Simulation summary

HSE06 hybrid DFT predicts that a Ge-on-Zr substitution complexed with a Hf-on-Zr substitution in monoclinic ZrO2 (charge +1, spin 1/2, about C1 symmetry, nucleus: O with 3 Zr at 2.06 to 2.15 Å, 2.62 Å from the atom with the most spin) has an atomic p spin population ρ_p (PAW sphere) of 0.062 electrons.
r²SCAN-D4//ωB97X-D3(BJ) predicts that the gas-phase dissociative ionization e⁻ + BPhCl2 → BPhCl⁺ + Cl + 2 e⁻ (remark: not checked against measurements) has a thermodynamic threshold energy at 0 K of 11.52 eV.
ωB97M-V/SMD//B3LYP-D4 with no outer waters predicts that the aqueous conversion of [LaF2(OH)(H2O)5] (distorted square antiprismatic, singlet) to [LaF2(OH)(H2O)3] (octahedral, singlet) (balanced by liquid water) (remark: not checked against measurements) has a standard Gibbs free energy change at 25 °C of -22.1 kJ/mol.
r²SCAN-D4/SMD//B3LYP-D4 gives OH⁻-induced splitting of the Hf–N bond in the oxidized hafnium nitride surface model Hf(OH)3-NHHf(OH)3 under aqueous conditions (3 additional explicit water molecules, 1 M etchant, hydrolysis) (remark: this method missed its lab check; the change with temperature is unreliable; the metal has fewer neighbors than in many solids, so may react far more easily than its film; the metal may hold too few waters; ωB97M-V's barriers on metals are below measured ones; forms with a further bridge, which can be much lower, were left out) a log₁₀(k_TST/s⁻¹) per bond (80 °C, [etchant] = 1 M) of 5.1.
r2SCAN meta-GGA gives H diffusion along the Σ5 (210)[001] symmetric tilt grain boundary in fcc Au (remark: this method missed its lab check) an E(substitutional H) − E(most stable H state there) of 0.12 eV and a relative energy of interstitial H, referenced to the most stable H state there of 0.00 eV.
optB86b-vdW on r²SCAN geometries gives a Fe interstitial defect in tetragonal Al1 N2 Ti1 (I41/amd, tetragonal) (ordered phase of the alloy) a magnetic moment on the Fe atom of 0 μB.
HSE06 hybrid DFT gives interstitial Rh in zinc-blende GaAs (F-43m) (in its lowest form at each charge) a change in charged-state formation energy at E_F = VBM, q = -1, hydrostatic ΔV/V = -1.5% of 72 meV, a change in charged-state formation energy at E_F = VBM, q = -1, hydrostatic ΔV/V = +1.5% of -73 meV, a change in defect formation energy at -2% biaxial strain in the (001) plane, most favorable orientation, charge state -1, Fermi level at the VBM of 11 meV, a change in defect formation energy at +2% biaxial strain in the (001) plane, most favorable orientation, charge state -1, Fermi level at the VBM of -264 meV, a strain-induced shift in formation energy for the lowest-energy defect orientation, uniaxial stress along [110], -1% strain, q = -1, E_F = E_VBM of -36 meV and a strain-induced shift in formation energy for the lowest-energy defect orientation, uniaxial stress along [110], +1% strain, q = -1, E_F = E_VBM of -69 meV.
r2SCAN meta-GGA predicts that C on Si's site next to F on C's site in 4H-SiC (P63mc) (4H polytype, charge -1, on the C site with 4 Si at 1.88 to 1.90 Å and the Si site with 4 C at 1.89 to 1.90 Å) has a mean QTAIM charge q(Si) of 2 atoms 2.9 Å from the centre of the defect of 2.07 e, a mean QTAIM charge q(C) of 2 atoms 3.2 Å from the centre of the defect of -2.75 e, a Bader charge on a single Si atom at 3.3 Å from the defect centre of 2.73 e, a mean QTAIM charge q(Si) of 2 atoms 3.5 Å from the centre of the defect of 2.73 e, a mean QTAIM charge q(C) of 2 atoms 4.0 Å from the centre of the defect of -2.76 e and a mean QTAIM charge q(C) of 2 atoms 4.2 Å from the centre of the defect of -2.75 e.
DLPNO-CCSD(T)/CBS//B3LYP-D4 plus ωB97M-V/SMD solvation gives the reaction in which two HF molecules split the Si–C bond of Si(OH)F2–CH3 (a cluster model of a low-dielectric-constant organosilicate) in water (3 extra explicit H2O, [preassociated etchant] = 1 M, associative mechanism) (remark: this method missed its lab check; a structure keeps a stray imaginary mode) a Gibbs energy of the first transition state relative to the separated reactants (2 Si-F bonds form and 3 H transfers, 25 °C) of 145.4 kJ/mol.
r²SCAN molecular dynamics gives the Si primary knock-on atom (PKA) in N2 O1 Si2 (sinoite, lattice a > b > c, PKA coordinated by 3 N + 1 O, 200 atoms, T = 0 K, launched ≈3° off [010], 31° off the direction to a bonded neighbour, its line missing the N atom 1.5 Å ahead by 0.9 Å, E_PKA = 51.4 eV, one trajectory) a distance of the primary knock-on atom (PKA) from its initial position at 415.72 fs of 5.51 Å and a distance of the primary knock-on atom (PKA) from its initial position at 622.09 fs of 5.38 Å.
harmonic transition-state theory on RPBE//rev-vdW-DF2 gives Cl elimination from adsorbed SiCl4 to adsorbed SiCl3 on Si-terminated Mo3Si(110) already carrying 4.4 Cl/nm² (supercell area of 1.35 nm²) (remark: DFT didn't follow the whole path) a log10 of the reverse rate constant in s⁻¹ at 300 °C, per site at unit coverages of 0.0.
DFT (PBEsol) predicts that rock salt GaN with Ca on 25% of the cation sites and Nb on 12.5% of the cation sites (stress-free, one quasi-random Ga30Ca12Nb6N48 cell) (remark: not checked against measurements) has a unit-cell dimension a of 4.514 Å.
r²SCAN+rVV10 predicts that the etch step H2O2(g) → H2O (near the surface, with no covalent bond to it) + O (on a further C and a further H), with the surface's C-H parted (the first reaction of H2O2 near the C-C dimer bond of (*C)2(*CH)CH) on hydrogen-terminated diamond(100) (2×1), a single H on every dimer atom (1.01 nm² supercell) has an O···O separation in the transition state, a bond that is broken of 2.04 Å and a ν_imag of the transition state (lower bound) of 676 cm⁻¹.
r²SCAN+rVV10 gives MeCpPtMe3 adsorbed on clean Ti(0001) (intact molecule, surface coverage 0.84 nm^-2) (remark: partly dissociated, with a bond stretched by over 18%; the slab's magnetism is unchecked; the slab's magnetism is probably much exaggerated; at best metastable, as a reacted form is lower in r2SCAN+rVV10) a slab deformation energy of 1.04 eV, a ΔE_def of the adsorbate of 5.07 eV, an adsorbate-surface interaction energy relative to the deformed fragments of -9.38 eV and a nonlocal vdW term of the adsorption energy of -0.95 eV.
DFT (PBEsol) predicts that the band of the C-C stretch of CH bonded to two C and W (the 2nd highest in wavenumber of 3 such; one mode per cell) at the reacting site after the step aniline → NHPh* + H* (aniline dissociates at a bond to H) on W(110) with no preadsorbed species (1.1 nm² surface cell) (remark: the product may have lower forms) has a mean length of the bonds involved in the stretch of 1.467 Å.
r²SCAN+rVV10 predicts that a 3-atom antimony cluster supported on monolayer HfS2 in the 1T phase (without surface reaction) (remark: this method missed its lab check) has an E(heaped or upright) − E(flat-lying) of 1.23 eV.